First-principles data

* BiSe2 (bismuth diselenide) (C2/m): HSE06+D3 calculated E_g 1.33 eV
* TiSn3O8 (Immm): TASK calculated E_g 3.01 eV
* Ta2AgNaN4 (P1), P = 4 GPa: PBEsol calculated E_g 1.29 eV
* CdAg2GeSe3Te (Cm), under uniaxial strain of +1% in the [100] direction: HSE06 calculated E_g 0.73 eV
* SiSe2 (silicon(IV) selenide) (I-42d): LDA calculated E_g 2.06 eV; vs lab value: SiSe2 (phase not stated): band gap = 2.4 eV
* LaBaGe2 (Cmcm): PBEsol calculated E_g 0.00 eV
* CuNi3Fe2 (P4/mmm), biaxially strained by -0.75% in the (110) plane: PBEsol calculated E_g 0.00 eV
* Al3AgNiPtZr3 (P-62m): HISS calculated E_g 0.00 eV
* ordered Mg0.5Cd0.5Te (P-4m2): HSE06 calculated E_g 2.27 eV
* PtCr8 (I4/mmm): LDA calculated E_g 0.00 eV
* FeLiCs2Cl6 (Fm-3m): LDA (remark: not the ground state) calculated E_g 0.42 eV
* Al3AgPr (I4mm): HSE06 calculated E_g 0.00 eV